Calculated properties

According to r2SCAN meta-GGA, Li₂TlInO₄ in I4̄m2, No. 119 has a calculated energy gap of 0.86 eV.